Calculated properties

Task: estimate the DFT (PBE) result for PbSn2Si in No. 156.
Answer: formation energy per atom 0.22 eV atom⁻¹

Q: What does DFT (PBEsol) give for Al3As2Sb in P3m1?
A: The formation energy per atom is -0.30 eV atom⁻¹.